Computed values

Within r2SCAN, marcasite-type chromium diantimonide(110) (Sb termination above Sb and 2 Cr) is found to have a displacement of surface antimony atoms away from the middle of the slab of -0.51 Å.

Within r2SCAN, the (110) surface of MgGe2O5 in P-1 (ending in O over O, O and O) is found to have a displacement of surface oxygen atoms away from the middle of the slab of 0.01 Å.

Sc<sub>3</sub>AsP<sub>2</sub>(10-10) in P-3m1 (Sc (out of ScP) termination above P (out of ScP) and ScAs) was studied in r2SCAN, where its displacement of surface scandium atoms away from the middle of the slab equals -0.47 Å.

LaAgSb<sub>2</sub>(102) in P4/nmm (LaAgSb termination above Sb) was studied in r2SCAN+rVV10, where its displacement of surface lanthanum atoms away from the middle of the slab equals -0.28 Å, its displacement of surface silver atoms away from the middle of the slab equals -0.32 Å and its displacement of surface antimony atoms away from the middle of the slab equals -0.05 Å.

Sc<sub>4</sub>TeS<sub>2</sub>(130) in Cmcm (Te termination above Sc) was studied in r2SCAN, where its displacement of surface tellurium atoms away from the middle of the slab equals 0.22 Å.

SmAuSn(10-10) in P6<sub>3</sub>mc (AuSn termination above 2 Sm) was studied in r2SCAN, where its displacement of surface gold atoms away from the middle of the slab equals -0.20 Å and its displacement of surface tin atoms away from the middle of the slab equals 0.10 Å.

Y<sub>2</sub>PtSi<sub>3</sub>(10-10) in P6/mmm (half a layer of Y termination above 2 Si) was studied in r2SCAN, where its displacement of surface yttrium atoms away from the middle of the slab equals -0.25 Å.

Within r2SCAN, La<sub>4</sub>Mg<sub>7</sub>Ge<sub>6</sub>(100) in C2/m (half a layer of Mg termination above Mg and Mg) is found to have a displacement of surface magnesium atoms away from the middle of the slab of -0.21 Å.